h-BN in P6<sub>3</sub>/mmc, No. 194, C–N defect pair (C<sub>B</sub>–N<sub>B</sub>), q = 0, S = 1/2, approximately C1 symmetry, experimental lattice by PBEsol on HSE06 geometries → net spin on all the B atoms 0.17 electrons, net spin on all the C atoms 0.04 electrons, net spin on all the N atoms 0.79 electrons